Calculations on orthorhombic Ba2 H1 I1 O1 (space group Cmme) with derived from diffusion Monte Carlo on cohesion (with LDA's fixed nodes) and from the RPA on formation and cohesion (on r2SCAN's orbitals) yield a RPA underestimation of the cohesive energy of 0.18 eV atom⁻¹.

Calculations on alpha-quartz SiO₂ (space group P3₂21) with derived from diffusion Monte Carlo on cohesion (with LDA's fixed nodes) and from the RPA on formation and cohesion (on r2SCAN's orbitals) yield a RPA underestimation of the cohesive energy of 0.38 eV atom⁻¹.

With derived from diffusion Monte Carlo on cohesion (with LDA's fixed nodes) and from the RPA on formation and cohesion (on r2SCAN's orbitals), we obtain for SrHI (space group P4/nmm) a RPA underestimation of the cohesive energy of 0.12 eV atom⁻¹.

With derived from diffusion Monte Carlo on cohesion (with LDA's fixed nodes) and from the RPA on formation and cohesion (on r2SCAN's orbitals), we obtain for orthorhombic CHCl₃ (space group Pnma) a RPA underestimation of the cohesive energy of 0.19 eV atom⁻¹.

Calculations on gamma-LiAlO₂ with derived from diffusion Monte Carlo on cohesion (with LDA's fixed nodes) and from the RPA on formation and cohesion (on r2SCAN's orbitals) yield a RPA underestimation of the cohesive energy of 0.26 eV atom⁻¹.

With derived from diffusion Monte Carlo on cohesion (with LDA's fixed nodes) and from the RPA on formation and cohesion (on r2SCAN's orbitals), we obtain for Mg3SbN (space group Pm-3m) a RPA underestimation of the cohesive energy of 0.00 eV atom⁻¹.

Calculations on monoclinic Ba3 Ca1 Cl2 P2 (space group Cm) with derived from diffusion Monte Carlo on cohesion (with LDA's fixed nodes) and from the RPA on formation and cohesion (on r2SCAN's orbitals) yield a RPA underestimation of the cohesive energy of 0.20 eV atom⁻¹.

With derived from diffusion Monte Carlo on cohesion (with LDA's fixed nodes) and from the RPA on formation and cohesion (on r2SCAN's orbitals), we obtain for tetragonal ordered BeTe₀.₅Se₀.₅ (space group P4̄m2) a RPA underestimation of the cohesive energy of 0.14 eV atom⁻¹.

Calculations on Mg7SiN6 (space group Ibam) with derived from diffusion Monte Carlo on cohesion (with LDA's fixed nodes) and from the RPA on formation and cohesion (on r2SCAN's orbitals) yield a RPA underestimation of the cohesive energy of 0.16 eV atom⁻¹.

Calculations on rhombohedral Al2 B2 Ba1 O7 (space group R32) with derived from diffusion Monte Carlo on cohesion (with LDA's fixed nodes) and from the RPA on formation and cohesion (on r2SCAN's orbitals) yield a RPA underestimation of the cohesive energy of 0.31 eV atom⁻¹.

Calculations on monoclinic H11 N2 O8 P1 S1 (space group Pc) with derived from diffusion Monte Carlo on cohesion (with LDA's fixed nodes) and from the RPA on formation and cohesion (on r2SCAN's orbitals) yield a RPA underestimation of the cohesive energy of 0.22 eV atom⁻¹.

With derived from diffusion Monte Carlo on cohesion (with LDA's fixed nodes) and from the RPA on formation and cohesion (on r2SCAN's orbitals), we obtain for Mg3SeS2 (space group P-3m1) a RPA underestimation of the cohesive energy of 0.16 eV atom⁻¹.

With derived from diffusion Monte Carlo on cohesion (with LDA's fixed nodes) and from the RPA on formation and cohesion (on r2SCAN's orbitals), we obtain for jadeite (NaAlSi2O6) (space group C2/c) a RPA underestimation of the cohesive energy of 0.31 eV atom⁻¹.

Calculations on rock-salt CaTe (space group Fm3̄m) with derived from diffusion Monte Carlo on cohesion (with LDA's fixed nodes) and from the RPA on formation and cohesion (on r2SCAN's orbitals) yield a RPA underestimation of the cohesive energy of 0.30 eV atom⁻¹.

Calculations on monoclinic Ca1 I4 Li2 (space group C2/m) with derived from diffusion Monte Carlo on cohesion (with LDA's fixed nodes) and from the RPA on formation and cohesion (on r2SCAN's orbitals) yield a RPA underestimation of the cohesive energy of 0.21 eV atom⁻¹.

With derived from diffusion Monte Carlo on cohesion (with LDA's fixed nodes) and from the RPA on formation and cohesion (on r2SCAN's orbitals), we obtain for lime (CaO) a RPA underestimation of the cohesive energy of 0.28 eV atom⁻¹.

Calculations on Ba2P2Se6 (space group P21/c) with derived from diffusion Monte Carlo on cohesion (with LDA's fixed nodes) and from the RPA on formation and cohesion (on r2SCAN's orbitals) yield a RPA underestimation of the cohesive energy of 0.16 eV atom⁻¹.

With derived from diffusion Monte Carlo on cohesion (with LDA's fixed nodes) and from the RPA on formation and cohesion (on r2SCAN's orbitals), we obtain for tetragonal C1 Li2 N2 (space group I4/mmm) a RPA underestimation of the cohesive energy of 0.23 eV atom⁻¹.

Calculations on tetragonal Al1 F4 H4 N1 (space group P4₂/mbc) with derived from diffusion Monte Carlo on cohesion (with LDA's fixed nodes) and from the RPA on formation and cohesion (on r2SCAN's orbitals) yield a RPA underestimation of the cohesive energy of 0.19 eV atom⁻¹.

With derived from diffusion Monte Carlo on cohesion (with LDA's fixed nodes) and from the RPA on formation and cohesion (on r2SCAN's orbitals), we obtain for monoclinic As1 Se2 (space group C2) a RPA underestimation of the cohesive energy of 0.05 eV atom⁻¹.

Calculations on BeAl2SiN4 (space group I-42m) with derived from diffusion Monte Carlo on cohesion (with LDA's fixed nodes) and from the RPA on formation and cohesion (on r2SCAN's orbitals) yield a RPA underestimation of the cohesive energy of 0.23 eV atom⁻¹.

With derived from diffusion Monte Carlo on cohesion (with LDA's fixed nodes) and from the RPA on formation and cohesion (on r2SCAN's orbitals), we obtain for monoclinic B3 Li1 S6 Sr1 (space group Cc) a RPA underestimation of the cohesive energy of 0.28 eV atom⁻¹.

Calculations on monoclinic Br2 I1 Sr1 (space group C2/m) with derived from diffusion Monte Carlo on cohesion (with LDA's fixed nodes) and from the RPA on formation and cohesion (on r2SCAN's orbitals) yield a RPA underestimation of the cohesive energy of 0.25 eV atom⁻¹.